compound  case  theory  remark  NQCC C_Q for ¹⁷O [MHz]
amorphous InGaZnO4 quenched at 3 K/ps  O atom (bonded to 2 Ga and 1 Zn; 2.76 Å from the defect) at an O vacancy (charge 0; the missing O was bonded to 1 Ga and 3 Zn; nearest metals Ga at 1.6 Å, Zn at 1.8 Å, Zn at 1.8 Å, Zn at 3.1 Å and Ga at 3.4 Å)  HSE06 on r2SCAN geometries  such values missed their lab check; a learned potential made the glass  5.17